Computed values

Ba2In2As2P (space group C2/m) / r2SCAN+rVV10 / In quadrupolar coupling constant C_Q (absolute value): 95.4 MHz / maximum indium nuclear quadrupole resonance (NQR) frequency: 15.6 MHz / V_zz(As): -16.8 ×10²¹ V/m² / EFG asymmetry (As): 0.26 / As quadrupolar coupling constant C_Q (absolute value): 126 MHz / maximum arsenic nuclear quadrupole resonance (NQR) frequency: 63.8 MHz